r²SCAN gives Mg at the Σ13 (510)[001] symmetric tilt grain boundary in fcc Al (most stable site, one solute atom per 1.22 nm²) a shortest Mg-Al distance from the solute of 2.96 Å, a Bader charge of the Mg solute of 1.51 e and a Voronoi volume of the Mg solute of 21.7 Å³.